First-principles data

Compound  Case  Theory  Remark  Vertical detachment energy of the anion [eV]
gaseous BCl2(hmds)  name: (bis(trimethylsilyl)amino)dichloroborane  r2SCAN-D4//ωB97X-D3(BJ)  not checked against measurements; the ion is at best metastable  1.64
gaseous Fe(acac)  name: (acetylacetonato)iron  CCSD(T)//ωB97X-D3(BJ)  not checked against measurements  0.79
gaseous Si(nBu)F3  name: butyltrifluorosilane  CCSD(T)//ωB97X-D3(BJ)  not checked against measurements; the ion is at best metastable  1.64